## Zn2SiO4 phase II
r2SCAN results
computed band gap: 3.40 eV
experimental value: Zn2SiO4 (willemite, R-3): band gap = 5.4 eV

## monoclinic NaLuO2 (#15)
r2SCAN results
net magnetic moment: 0.00 μB per atom

## MgO: MgO with 2 B and 1 C added, and 1 Mg removed, in charge state −2, structure 0e812d
PBEsol results
energy from the start: -2.06 eV

## Mg-doped CuScO2 (10^19.85 cm⁻³) grown at 1100 °C with an anion share of 1 and a Cu share of 1
HSE06 defect energies in mass-action equilibrium results
remark: in holes, at the solubility limit
log10 of the doping limit per cm³: 19.30

## orthorhombic PbHfO4 (#65)
r2SCAN+rVV10 results
formation energy: -2.41 eV per atom

## trigonal Re3Pd2 (#164)
BEEF-vdW results
density: 16.84 g/cm³
states at Fermi level: 0.86 per eV per atom

## triclinic BaNbF6 (#2)
a learned potential, on slabs that it relaxed and DFT didn't results
mean surface energy of the equilibrium shape, from slabs that a learned potential relaxed and DFT didn't: 0.33 J/m²
share of the equilibrium shape on its main form of face, from slabs that a learned potential relaxed and DFT didn't: 22 %
flatness of the equilibrium shape, from slabs that a learned potential relaxed and DFT didn't: 1.01
elongation of the equilibrium shape, from slabs that a learned potential relaxed and DFT didn't: 1.37
sphericity of the equilibrium shape, from slabs that a learned potential relaxed and DFT didn't: 0.89

## Ho2MgSe4 spinel, Ca dopant on a Ho site (CaHo)
the study of a defect (r2SCAN+rVV10, against HSE06's band edges, with one trapped carrier's self-interaction removed) results
defect's formation energy in mid-gap, under the growth that favours it: 0.61 eV

## Tl2SnF6 (P-3m1)
r2SCAN+rVV10 results
volume: 16.3 Å³ per atom

## Ti5Si3 (P63/mcm), (10-11) surface
r2SCAN results
surface energy: 2.36 J/m²

## H|Si2|H at +0.7% strain with 17×10¹² electrons per cm²
LDA (charged gate) results
Stark shift of the gap: -5 meV
gate voltage: 2.02 V
capacitance-equivalent thickness: 1.64 nm

## 3C-BN (21 µm thick, doping 2e15 cm⁻³)
Golden-rule ionisation rates on PBE orbitals with energies corrected to HSE06 results
holes' ionisation threshold: 7.93 eV